Relaxed structures from a DFT study of Y on Al's site at the threading edge (a-type) dislocation in AlN (P63mc)

They can include metastable forms and reference structures, such as a clean host or a free molecule. Learned potentials proposed many of the starting structures, and made any amorphous part.

The defect in the dipole's cell (Al339N340Y), relaxed in r2SCAN:
680
Lattice="26.4386 0 -0.0002 1.6211 26.9622 -0.0001 0 0 9.9566" pbc="T T T"
Al 20.369 21.917 0.005
Al 22.192 16.129 0.111
Al 20.932 19.084 0.137
Al 23.464 19.052 0.141
N 8.982 9.063 1.822
N 18.915 0.214 1.9
N 22.188 0.185 1.899
N 25.484 0.266 1.899
N 2.37 0.42 1.897
N 15.617 0.35 1.9
N 12.295 0.542 1.9
N 5.697 0.587 1.899
N 8.996 0.65 1.901
N 20.567 2.832 1.895
N 23.811 2.844 1.895
N 0.645 2.939 1.897
N 17.318 2.906 1.897
N 3.961 3.102 1.898
N 14.027 3.064 1.9
N 7.323 3.302 1.902
N 10.676 3.282 1.902
N 19.003 5.517 1.893
N 22.19 5.48 1.892
N 25.384 5.525 1.893
N 15.796 5.635 1.898
N 2.172 5.651 1.898
N 12.522 5.847 1.906
N 5.466 5.871 1.906
N 8.984 6.247 1.932
N 20.657 8.177 1.884
N 23.727 8.178 1.884
N 17.61 8.277 1.884
N 26.783 8.279 1.884
N 3.337 8.477 1.881
N 14.624 8.467 1.881
N 11.751 8.742 1.858
N 6.207 8.764 1.857
N 19.207 10.938 1.876
N 22.192 10.865 1.876
N 25.181 10.933 1.876
N 1.682 11.141 1.879
N 16.271 11.144 1.879
N 4.586 11.389 1.872
N 13.368 11.38 1.873
N 7.484 11.63 1.858
N 10.477 11.624 1.858
N 20.713 13.579 1.857
N 23.671 13.572 1.857
N 17.812 13.82 1.878
N 26.576 13.806 1.877
N 3.049 14.044 1.877
N 14.9 14.048 1.877
N 5.981 14.249 1.871
N 11.974 14.249 1.872
N 8.979 14.319 1.869
N 19.343 16.478 1.854
N 25.043 16.454 1.853
N 1.505 16.705 1.878
N 16.44 16.721 1.878
N 4.456 16.893 1.877
N 13.493 16.901 1.877
N 7.463 16.991 1.876
N 10.49 16.993 1.876
N 26.295 19.347 1.862
N 18.079 19.375 1.863
N 2.834 19.525 1.878
N 15.103 19.547 1.878
N 5.888 19.636 1.881
N 12.058 19.648 1.882
N 8.975 19.679 1.882
N 23.933 21.849 1.896
N 20.39 21.875 1.895
N 27.312 22.047 1.897
N 17.034 22.092 1.897
N 4.15 22.21 1.891
N 13.782 22.248 1.892
N 7.373 22.305 1.89
N 10.575 22.319 1.89
N 22.167 24.484 1.906
N 25.496 24.549 1.903
N 18.838 24.6 1.904
N 2.397 24.717 1.897
N 15.513 24.794 1.898
N 5.705 24.873 1.895
N 12.232 24.929 1.896
N 8.976 24.956 1.895
N 22.192 16.17 1.953
N 20.897 19.171 1.991
N 23.494 19.151 1.991
Al 22.195 20.688 2.424
Al 18.634 21.118 2.449
Al 25.708 21.081 2.449
Al 18.93 2.019 2.476
Al 22.189 1.989 2.476
Al 25.463 2.064 2.476
Al 2.332 2.215 2.476
Al 15.646 2.154 2.476
Al 5.67 2.392 2.476
Al 12.322 2.351 2.476
Al 8.997 2.467 2.476
Al 20.588 4.628 2.478
Al 23.795 4.639 2.478
Al 0.584 4.731 2.479
Al 17.375 4.703 2.478
Al 3.858 4.891 2.481
Al 14.123 4.859 2.481
Al 7.223 5.098 2.498
Al 10.783 5.075 2.502
Al 19.101 7.311 2.481
Al 22.192 7.273 2.48
Al 25.287 7.319 2.481
Al 1.915 7.442 2.484
Al 16.045 7.429 2.483
Al 4.905 7.636 2.485
Al 13.06 7.618 2.485
Al 7.72 7.941 2.493
Al 10.231 7.922 2.49
Al 20.679 9.965 2.48
Al 23.705 9.965 2.48
Al 17.679 10.071 2.48
Al 26.711 10.072 2.481
Al 3.218 10.276 2.479
Al 14.739 10.269 2.478
Al 6.116 10.539 2.475
Al 11.84 10.523 2.474
Al 8.979 10.763 2.472
Al 22.191 12.642 2.474
Al 19.203 12.719 2.476
Al 25.181 12.712 2.476
Al 1.665 12.938 2.478
Al 16.287 12.943 2.478
Al 4.577 13.177 2.476
Al 13.376 13.171 2.475
Al 7.496 13.381 2.477
Al 10.46 13.377 2.477
Al 20.674 15.331 2.487
Al 23.705 15.322 2.487
Al 17.819 15.616 2.475
Al 26.568 15.598 2.476
Al 3.037 15.838 2.477
Al 14.911 15.844 2.476
Al 5.984 16.025 2.477
Al 11.968 16.025 2.477
Al 8.977 16.09 2.477
Al 22.188 17.939 2.48
Al 24.978 18.223 2.497
Al 19.403 18.254 2.495
Al 1.402 18.502 2.47
Al 16.536 18.521 2.47
Al 4.391 18.68 2.475
Al 13.552 18.688 2.475
Al 7.442 18.773 2.475
Al 10.508 18.776 2.475
Al 2.568 21.297 2.466
Al 15.355 21.323 2.467
Al 5.788 21.418 2.471
Al 12.156 21.432 2.471
Al 8.976 21.464 2.472
Al 23.843 23.647 2.464
Al 20.482 23.67 2.463
Al 27.207 23.834 2.47
Al 17.131 23.884 2.47
Al 4.086 23.996 2.472
Al 13.841 24.04 2.472
Al 7.356 24.095 2.473
Al 10.596 24.111 2.473
Al 22.168 26.303 2.473
Al 18.864 26.409 2.473
Al 25.47 26.356 2.473
Al 2.359 26.51 2.474
Al 15.543 26.596 2.473
Al 5.684 26.668 2.473
Al 12.247 26.732 2.473
Al 8.977 26.757 2.473
N 7.69 7.847 4.344
N 10.263 7.834 4.344
N 8.979 10.733 4.33
N 20.651 15.295 4.34
N 23.727 15.287 4.339
N 18.928 2.041 4.386
N 22.19 2.011 4.386
N 25.465 2.09 4.385
N 2.335 2.244 4.386
N 15.643 2.178 4.388
N 5.674 2.419 4.391
N 12.316 2.377 4.392
N 8.996 2.49 4.392
N 20.589 4.642 4.381
N 0.581 4.749 4.382
N 17.378 4.717 4.383
N 23.795 4.654 4.381
N 3.854 4.912 4.387
N 14.126 4.877 4.388
N 7.236 5.128 4.395
N 10.762 5.11 4.395
N 19.105 7.309 4.373
N 22.192 7.274 4.373
N 25.284 7.318 4.372
N 1.902 7.433 4.37
N 16.058 7.417 4.371
N 4.873 7.61 4.364
N 13.09 7.591 4.365
N 20.676 9.954 4.366
N 23.708 9.955 4.366
N 17.67 10.052 4.367
N 26.72 10.055 4.366
N 14.732 10.246 4.368
N 3.224 10.254 4.367
N 6.12 10.509 4.355
N 11.836 10.493 4.356
N 22.19 12.624 4.359
N 19.184 12.693 4.358
N 25.199 12.688 4.359
N 1.682 12.915 4.367
N 16.27 12.919 4.368
N 13.362 13.149 4.364
N 4.591 13.155 4.364
N 7.503 13.361 4.353
N 10.452 13.357 4.354
N 17.803 15.588 4.368
N 26.584 15.571 4.367
N 3.048 15.82 4.367
N 14.9 15.825 4.368
N 5.991 16.011 4.364
N 11.96 16.011 4.364
N 8.977 16.079 4.363
N 22.185 17.875 4.377
N 19.394 18.209 4.36
N 24.985 18.176 4.36
N 1.399 18.487 4.364
N 16.537 18.505 4.364
N 4.391 18.673 4.371
N 13.552 18.68 4.37
N 7.442 18.771 4.371
N 10.508 18.773 4.371
N 22.186 20.753 4.42
N 18.641 21.125 4.395
N 25.698 21.091 4.396
N 2.559 21.309 4.386
N 15.363 21.331 4.386
N 5.785 21.43 4.381
N 12.16 21.442 4.381
N 8.977 21.475 4.379
N 20.481 23.698 4.389
N 23.843 23.672 4.389
N 17.13 23.909 4.387
N 27.207 23.863 4.386
N 4.087 24.022 4.385
N 7.358 24.116 4.383
N 10.597 24.13 4.383
N 13.84 24.06 4.385
N 22.167 26.326 4.39
N 18.861 26.435 4.389
N 25.471 26.383 4.388
N 2.362 26.542 4.386
N 15.537 26.623 4.389
N 5.688 26.698 4.387
N 8.978 26.781 4.387
N 12.244 26.756 4.388
Al 5.452 5.878 4.94
Al 12.534 5.853 4.941
Al 8.98 6.303 4.862
Al 8.981 9.003 4.942
Al 22.191 16.112 4.902
Al 20.925 19.084 4.917
Al 23.465 19.055 4.926
Al 18.913 0.239 4.964
Al 22.19 0.211 4.964
Al 25.487 0.295 4.963
Al 15.612 0.377 4.963
Al 2.373 0.452 4.963
Al 5.699 0.612 4.961
Al 12.291 0.566 4.961
Al 8.995 0.67 4.96
Al 17.317 2.927 4.963
Al 20.567 2.852 4.964
Al 23.812 2.866 4.963
Al 0.646 2.964 4.962
Al 3.961 3.128 4.96
Al 14.026 3.087 4.96
Al 7.323 3.327 4.954
Al 10.674 3.309 4.954
Al 19.007 5.526 4.962
Al 22.19 5.491 4.963
Al 25.381 5.537 4.962
Al 15.806 5.643 4.958
Al 2.162 5.662 4.957
Al 20.657 8.173 4.966
Al 23.727 8.174 4.966
Al 17.611 8.268 4.966
Al 26.782 8.271 4.966
Al 14.629 8.449 4.966
Al 3.331 8.461 4.966
Al 6.211 8.727 4.957
Al 11.748 8.707 4.957
Al 19.196 10.919 4.967
Al 22.192 10.85 4.967
Al 25.191 10.915 4.968
Al 1.693 11.12 4.966
Al 16.26 11.121 4.966
Al 4.598 11.365 4.964
Al 13.356 11.356 4.964
Al 7.495 11.6 4.962
Al 10.465 11.595 4.962
Al 20.701 13.549 4.975
Al 23.682 13.543 4.976
Al 17.798 13.792 4.963
Al 26.59 13.779 4.964
Al 3.065 14.023 4.965
Al 14.885 14.026 4.964
Al 5.994 14.23 4.965
Al 11.96 14.228 4.965
Al 8.979 14.303 4.964
Al 19.338 16.438 4.975
Al 25.048 16.412 4.978
Al 1.512 16.688 4.963
Al 16.433 16.703 4.962
Al 4.463 16.88 4.968
Al 13.485 16.886 4.968
Al 7.465 16.983 4.967
Al 10.487 16.984 4.967
Al 26.272 19.328 4.976
Al 18.099 19.356 4.974
Al 2.822 19.517 4.97
Al 15.113 19.537 4.969
Al 5.885 19.636 4.968
Al 12.061 19.646 4.968
Al 8.975 19.68 4.967
Al 20.373 21.908 5.007
Al 23.941 21.877 5.001
Al 17.036 22.114 4.967
Al 27.309 22.073 4.968
Al 4.147 22.229 4.966
Al 7.373 22.32 4.965
Al 10.576 22.332 4.965
Al 13.785 22.263 4.966
Al 22.166 24.509 4.964
Al 18.834 24.626 4.965
Al 25.498 24.578 4.965
Al 2.399 24.747 4.965
Al 15.51 24.818 4.964
Al 5.707 24.898 4.964
Al 12.231 24.949 4.963
Al 8.977 24.976 4.963
N 22.193 15.889 6.701
N 20.806 19.311 6.737
N 23.573 19.28 6.745
N 11.751 8.743 6.836
N 6.207 8.765 6.835
N 8.982 9.063 6.8
N 7.484 11.63 6.836
N 10.477 11.625 6.837
N 20.689 13.504 6.847
N 23.696 13.498 6.848
N 5.981 14.249 6.85
N 11.974 14.249 6.85
N 8.979 14.319 6.848
N 18.913 0.22 6.878
N 22.19 0.191 6.877
N 25.486 0.269 6.876
N 2.371 0.421 6.876
N 15.614 0.354 6.878
N 12.294 0.543 6.878
N 5.697 0.587 6.877
N 8.995 0.65 6.879
N 20.567 2.833 6.874
N 23.812 2.845 6.874
N 0.647 2.939 6.875
N 17.316 2.908 6.875
N 3.962 3.102 6.877
N 14.026 3.065 6.878
N 7.323 3.302 6.88
N 10.676 3.283 6.88
N 19.002 5.515 6.871
N 22.19 5.478 6.87
N 25.386 5.523 6.871
N 2.174 5.65 6.876
N 15.794 5.634 6.876
N 12.521 5.847 6.885
N 5.467 5.871 6.885
N 8.984 6.247 6.911
N 20.656 8.169 6.862
N 23.729 8.169 6.862
N 17.606 8.271 6.862
N 26.787 8.272 6.862
N 3.338 8.477 6.859
N 14.623 8.468 6.86
N 22.192 10.84 6.851
N 19.197 10.915 6.854
N 25.191 10.911 6.854
N 1.682 11.142 6.859
N 16.271 11.145 6.859
N 4.587 11.389 6.85
N 13.368 11.381 6.851
N 17.815 13.824 6.857
N 26.574 13.809 6.856
N 3.05 14.045 6.854
N 14.9 14.049 6.854
N 19.385 16.494 6.87
N 25.006 16.466 6.869
N 1.499 16.706 6.854
N 16.447 16.723 6.854
N 4.454 16.894 6.856
N 13.495 16.901 6.856
N 7.462 16.991 6.855
N 10.491 16.993 6.855
N 18.028 19.402 6.851
N 26.341 19.371 6.852
N 2.845 19.526 6.858
N 15.09 19.548 6.858
N 5.891 19.636 6.86
N 12.054 19.649 6.86
N 8.975 19.679 6.86
N 20.397 21.93 6.895
N 23.924 21.903 6.894
N 17.033 22.103 6.874
N 27.312 22.057 6.874
N 4.15 22.212 6.87
N 7.373 22.305 6.869
N 10.575 22.32 6.869
N 13.781 22.25 6.871
N 22.166 24.507 6.881
N 18.834 24.613 6.881
N 25.499 24.562 6.88
N 2.398 24.72 6.875
N 15.511 24.797 6.876
N 5.705 24.873 6.874
N 12.231 24.93 6.875
N 8.976 24.956 6.874
Al 22.18 20.743 7.31
Al 23.694 15.246 7.442
Al 20.687 15.252 7.44
Al 19.388 18.328 7.415
Al 24.986 18.29 7.418
Al 18.639 21.137 7.42
Al 25.698 21.097 7.418
Al 2.566 21.298 7.443
Al 15.356 21.325 7.443
Al 5.788 21.419 7.449
Al 12.155 21.433 7.449
Al 20.483 23.709 7.449
Al 23.842 23.684 7.449
Al 27.207 23.841 7.448
Al 17.13 23.892 7.448
Al 4.086 23.997 7.45
Al 18.929 2.023 7.454
Al 22.19 1.993 7.454
Al 25.465 2.067 7.454
Al 2.333 2.215 7.455
Al 15.644 2.156 7.454
Al 5.67 2.392 7.455
Al 12.321 2.352 7.455
Al 8.996 2.467 7.454
Al 20.587 4.628 7.456
Al 23.796 4.639 7.456
Al 0.586 4.731 7.457
Al 17.374 4.703 7.457
Al 3.859 4.891 7.459
Al 14.121 4.859 7.459
Al 7.223 5.098 7.476
Al 10.782 5.076 7.481
Al 19.099 7.308 7.46
Al 22.192 7.27 7.458
Al 25.289 7.315 7.46
Al 1.918 7.439 7.463
Al 16.042 7.426 7.462
Al 4.905 7.636 7.463
Al 13.059 7.618 7.463
Al 7.72 7.941 7.471
Al 10.231 7.922 7.468
Al 20.676 9.954 7.457
Al 23.709 9.954 7.457
Al 17.672 10.061 7.46
Al 26.719 10.061 7.46
Al 3.22 10.276 7.457
Al 14.737 10.27 7.457
Al 6.116 10.539 7.453
Al 11.84 10.523 7.452
Al 8.979 10.763 7.451
Al 22.191 12.608 7.452
Al 19.18 12.687 7.461
Al 25.204 12.681 7.461
Al 1.667 12.942 7.455
Al 16.285 12.948 7.454
Al 4.577 13.177 7.454
Al 13.376 13.172 7.453
Al 7.496 13.381 7.455
Al 10.46 13.378 7.455
Al 17.831 15.625 7.454
Al 26.558 15.605 7.455
Al 3.033 15.838 7.453
Al 14.916 15.844 7.453
Al 5.983 16.024 7.455
Al 11.969 16.025 7.455
Al 8.977 16.09 7.455
Y 22.174 17.855 7.51
Al 1.42 18.5 7.455
Al 16.516 18.52 7.455
Al 4.397 18.68 7.454
Al 13.545 18.689 7.454
Al 7.443 18.773 7.454
Al 10.507 18.776 7.454
Al 8.976 21.464 7.451
Al 13.841 24.041 7.45
Al 7.356 24.095 7.451
Al 10.596 24.111 7.451
Al 22.168 26.317 7.451
Al 18.861 26.418 7.451
Al 25.473 26.364 7.451
Al 2.36 26.512 7.452
Al 15.541 26.599 7.452
Al 5.684 26.669 7.452
Al 12.246 26.733 7.452
Al 8.977 26.757 7.452
N 1.901 7.434 9.349
N 16.058 7.418 9.35
N 4.873 7.61 9.343
N 13.09 7.591 9.344
N 7.69 7.847 9.322
N 10.263 7.834 9.322
N 20.676 9.956 9.346
N 23.709 9.957 9.346
N 17.671 10.055 9.347
N 26.718 10.057 9.347
N 14.733 10.248 9.346
N 3.224 10.256 9.345
N 6.119 10.51 9.334
N 11.836 10.494 9.335
N 8.979 10.733 9.309
N 22.19 12.621 9.337
N 19.185 12.7 9.344
N 25.199 12.695 9.344
N 1.679 12.919 9.345
N 16.273 12.924 9.345
N 13.363 13.149 9.342
N 4.59 13.155 9.342
N 7.503 13.361 9.332
N 10.453 13.357 9.332
N 20.707 15.326 9.327
N 23.671 15.317 9.328
N 17.818 15.598 9.339
N 26.569 15.58 9.339
N 3.042 15.82 9.345
N 14.907 15.825 9.345
N 5.989 16.011 9.342
N 11.962 16.011 9.342
N 8.977 16.079 9.341
N 24.919 18.226 9.307
N 19.464 18.262 9.305
N 1.387 18.481 9.347
N 16.551 18.5 9.347
N 7.441 18.771 9.35
N 10.509 18.773 9.35
N 18.928 2.042 9.365
N 22.19 2.013 9.364
N 25.465 2.091 9.364
N 2.335 2.245 9.365
N 15.642 2.179 9.367
N 5.674 2.419 9.37
N 12.315 2.378 9.37
N 8.996 2.49 9.37
N 20.589 4.643 9.36
N 0.582 4.75 9.361
N 17.378 4.718 9.362
N 23.795 4.655 9.359
N 3.854 4.912 9.366
N 14.126 4.877 9.366
N 7.236 5.128 9.373
N 10.762 5.11 9.373
N 19.105 7.31 9.351
N 22.192 7.276 9.351
N 25.284 7.319 9.351
N 4.386 18.673 9.35
N 13.557 18.68 9.35
N 22.181 20.705 9.411
N 18.638 21.134 9.366
N 25.698 21.1 9.367
N 2.556 21.307 9.363
N 15.366 21.33 9.362
N 5.784 21.43 9.359
N 12.16 21.441 9.359
N 8.977 21.474 9.358
N 20.483 23.712 9.374
N 23.84 23.685 9.374
N 17.129 23.911 9.367
N 27.207 23.865 9.366
N 4.086 24.022 9.363
N 7.358 24.116 9.362
N 10.597 24.129 9.362
N 13.841 24.06 9.363
N 22.167 26.331 9.37
N 18.86 26.438 9.369
N 25.472 26.385 9.368
N 2.362 26.542 9.365
N 15.537 26.624 9.367
N 5.687 26.697 9.365
N 8.978 26.781 9.365
N 12.244 26.756 9.366
N 22.186 17.877 9.69
Al 8.98 6.303 9.841
Al 18.912 0.241 9.943
Al 22.19 0.213 9.943
Al 25.487 0.296 9.942
Al 15.611 0.378 9.942
Al 2.373 0.452 9.942
Al 5.699 0.612 9.94
Al 12.291 0.567 9.94
Al 8.995 0.67 9.939
Al 17.317 2.928 9.941
Al 20.567 2.853 9.942
Al 23.812 2.866 9.942
Al 0.646 2.964 9.941
Al 3.961 3.128 9.938
Al 14.026 3.088 9.939
Al 7.323 3.327 9.932
Al 10.674 3.309 9.932
Al 19.007 5.527 9.941
Al 22.19 5.492 9.942
Al 25.381 5.538 9.94
Al 15.806 5.644 9.937
Al 2.162 5.663 9.936
Al 5.451 5.879 9.918
Al 12.534 5.853 9.919
Al 20.657 8.175 9.945
Al 23.727 8.176 9.945
Al 17.611 8.269 9.946
Al 26.781 8.273 9.945
Al 3.331 8.462 9.944
Al 14.629 8.45 9.944
Al 6.211 8.728 9.935
Al 11.748 8.707 9.935
Al 8.981 9.003 9.921
Al 19.198 10.923 9.949
Al 22.192 10.852 9.948
Al 25.189 10.919 9.949
Al 1.692 11.123 9.944
Al 16.261 11.124 9.944
Al 4.598 11.365 9.942
Al 13.356 11.356 9.942
Al 7.495 11.601 9.94
Al 10.465 11.595 9.94
Al 20.706 13.56 9.941
Al 23.677 13.553 9.942
Al 17.798 13.8 9.944
Al 26.59 13.787 9.945
Al 3.065 14.023 9.944
Al 14.885 14.026 9.944
Al 5.994 14.23 9.944
Al 11.96 14.228 9.944
Al 8.979 14.303 9.942
Al 25.033 16.435 9.926
Al 19.354 16.461 9.924
Al 1.506 16.684 9.947
Al 16.439 16.699 9.946
Al 4.46 16.879 9.946
Al 13.488 16.884 9.946
Al 7.464 16.982 9.945
Al 10.488 16.984 9.945
Al 26.258 19.332 9.937
Al 18.115 19.359 9.937
Al 2.815 19.516 9.949
Al 15.121 19.536 9.948
Al 5.882 19.635 9.947
Al 12.063 19.645 9.947
Al 8.975 19.68 9.946
Al 17.036 22.114 9.945
Al 27.308 22.073 9.945
Al 4.146 22.227 9.944
Al 7.372 22.319 9.943
Al 10.577 22.332 9.943
Al 13.786 22.261 9.943
Al 22.166 24.516 9.949
Al 18.832 24.63 9.947
Al 25.5 24.581 9.946
Al 2.399 24.748 9.943
Al 15.51 24.819 9.943
Al 5.706 24.898 9.942
Al 12.231 24.949 9.942
Al 8.977 24.976 9.942
Al 23.942 21.884 9.955
